formula & space group & system & method & distance from the In atom to its nearest neighbour, Se (charge +1) [Å] & displacement of the In atom from the lattice site (charge +1) [Å] \\
\hline
MgZn7Se8 & F-43m, #216 & In_Mg, alloy with an ordered atomic arrangement & HSE06 hybrid DFT & 2.57 & 0.02 \\